We ran vdW-DF-cx on matlockite-type PbIF and found that its magnetic moment per atom is 0.00 μ_B/atom. When AcPd [Fm-3m] is calculated with PBE, the magnetic moment per atom is 0.00 μ_B/atom. When CO₂ [I4̄2d] is calculated with r2SCAN, the magnetic moment per atom is 0.00 μ_B/atom. We ran HSE06+D3 on PbSnP2S6 [P21] and found that its magnetic moment per atom is 0.00 μ_B/atom. When ZrNiGa₂ [I4mm] is calculated with r2SCAN, the magnetic moment per atom is 0.00 μ_B/atom. When Ag₂BiSbO₆ [R3] is calculated with r2SCAN, the magnetic moment per atom is 0.00 μ_B/atom. When Sm2O3 [R-3c] is calculated with r2SCAN (remark: 4f moments left out), the magnetic moment per atom is 0.00 μ_B/atom. We ran r2SCAN on Ni₂RuZnGa₂ [Pmma] and found that its magnetic moment per atom is 0.00 μ_B/atom.